Within ωB97X-D3(BJ), the gas-phase oxidative addition RhCl(CO) + HF → RhHClF(CO) is found to have an activation entropy ΔS‡ at 298 K and 1 bar (triplet pathway, relative to isolated reactants) of -103.7 J/(mol K) and a vibrational zero-point energy of the triplet transition state relative to that of the isolated reactants of -5.3 kJ/mol.

the gas-phase protolysis InCp + HI → InI + CpH was studied in ωB97X-D3(BJ), where its activation entropy at 298 K and 1 bar relative to the separated reactants on the singlet surface equals -128.0 J/(mol K) and its change in zero-point energy on going from the free reactants to the singlet transition state equals -2.3 kJ/mol.